First-principles data

Q: What does r²SCAN+rVV10 give for SrAg2BiSb [#129]?
A: The 5s orbital population per Sb atom (occupied states) is 1.7, the centroid of the occupied Sb 5s PDOS (E_F = 0) is -9.68 eV, the 5p orbital population per Sb atom (occupied states) is 4.4 and the centroid of the occupied Sb 5p PDOS (E_F = 0) is -2.70 eV.

Q: What does r²SCAN+rVV10 give for C11H12Cl2 [#2]?
A: The formation energy is 0.12 eV/atom.

Task: estimate the DFT-r2SCAN result for BaCaPd2Al4 [#38] (remark: metallic, and in good metals electrons carry most of the heat).
Answer: electronic thermal conductivity LσT at 300 K (Wiedemann–Franz) 29 W/m-K, bulk modulus divided by modulus of rigidity 1.71, longitudinal acoustic velocity 4.62 km/s, transverse wave speed c_T 2.65 km/s, v_m 2.94 km/s, Debye temperature θ_D 309 K and theoretical minimum κ_L 0.69 W/m-K

Q: What does DFT-r2SCAN give for Ag2Se2O7 [#14]?
A: The Bader partial charge averaged over Ag sites is 0.82 e, the Bader partial charge averaged over Se sites is 2.90 e and the Bader partial charge averaged over O sites is -1.06 e.